Simulation summary

Within HSE06, HfTi2AlB in P4/mmm is found to have an energy of formation of -0.44 eV per atom.
K2NaI3 in Immm was studied in r2SCAN, where its energy of formation equals -1.74 eV per atom.
Within r2SCAN, VNb2Rh3 in P4/mmm is found to have an energy of formation of -0.44 eV per atom.
Cs2AuH in R-3m was studied in PET-MAD-S 1.6 (machine-learned potential), where its energy of formation equals -0.25 eV per atom.
Within HSE06, Zr2Ta2CoIrSi4 in C222 (remark: doubtful) is found to have an energy of formation of -0.55 eV per atom.
Within SevenNet-l3i5+D3(BJ) (machine-learned potential), Li2TeF6 in P-31m is found to have an energy of formation of -2.56 eV per atom.
Within rSCAN, AgSn2 in Fm-3m (remark: doubtful: it includes the strain energy of another functional's geometry) is found to have an energy of formation of 0.14 eV per atom.
Within BLYP, Mn4HgSTe4 in R3m (remark: not the ground state; doubtful: it includes the strain energy of another functional's geometry) is found to have an energy of formation of -0.22 eV per atom.
LaCa in R-3m was studied in SOGGA11, where its energy of formation equals 0.17 eV per atom.
SrCa2Ni3Si6 in C2/m was studied in PBEsol, where its energy of formation equals -0.62 eV per atom.
Within PET-MAD-S 1.6 (machine-learned potential), Zn2InAl2 in I4/mmm is found to have an energy of formation of 0.08 eV per atom.
Within r2SCAN+rVV10, NiMgGe in P4/nmm (remark: doubtful: it includes the strain energy of another functional's geometry) is found to have an energy of formation of -0.35 eV per atom.
Within optPBE-vdW, Cu2PbTe3 in Imm2 is found to have an energy of formation of -0.09 eV per atom.
Au3Al in P63/mmc was studied in PBEsol, where its energy of formation equals -0.24 eV per atom.
Ba2CuAl2 in R-3m was studied in PBEsol, where its energy of formation equals -0.19 eV per atom.
AuPb in P21/m was studied in PET-OMat-S (machine-learned potential), where its energy of formation equals -0.12 eV per atom.
Within PET-OMAD-S (machine-learned potential), RhPS in P213 is found to have an energy of formation of -0.84 eV per atom.
Within vdW-DF-cx, PtRhCuAl3 in Pmm2 is found to have an energy of formation of -0.35 eV per atom.
YPdZnGe2 in I-4m2 was studied in r2SCAN, where its energy of formation equals -0.70 eV per atom.
HfS2BrCl in P1 was studied in PET-MAD-S 1.6+D3(BJ) (machine-learned potential), where its energy of formation equals -1.59 eV per atom.
Within HSE06, NaLi2Sb in R3m is found to have an energy of formation of -0.60 eV per atom.
Pb2Se3S in Pm was studied in PET-OMat-S (machine-learned potential), where its energy of formation equals -0.29 eV per atom.
Within HSE06, In2Al3P4As in R3m is found to have an energy of formation of -0.52 eV per atom.
Within r2SCAN, K2AuBr3Cl in Amm2 is found to have an energy of formation of -1.36 eV per atom.